DFT results

With HSE06, we obtain for a tin-on-gallium substitution in luzonite-type Ga3AlAs4 (atomically ordered alloy) (remark: this method missed its lab check) a highest stable charge of 1 e and a lowest stable charge of 0.00 e.
Calculations on a substitutional cerium atom in alpha-germanium with HSE06 (remark: a charge may not be stable; a further charge may be stable; this method missed its lab check) yield a highest stable charge of 1 e.
With r2SCAN with HSE06 band edges, we obtain for Nb on In's site in InAl3As4 (P-43m) (an ordered alloy) (remark: a charge may not be stable) a highest stable charge of 2 e.
With HSE06, we obtain for a rhodium-on-germanium substitution in Ge4Se3S (P-1) (ordered alloy, host site 2i (neighbors: 1 × S, 2 × Se, ⟨d⟩ = 2.53 Å)) a highest stable charge of 1 e.
With dielectric-dependent range-separated hybrid r2SCAN, we obtain for P on S's site in free-standing monolayer WS2 (2H) under 4% biaxial tension a highest stable charge of 0.00 e and a lowest stable charge of -1 e.
With HSE06, we obtain for a rhodium-on-titanium substitution in Pb2ZrTiO6 (PZT 50/50) (R3m) (remark: a charge may not be stable; a further charge may be stable) a highest stable charge of 4 e.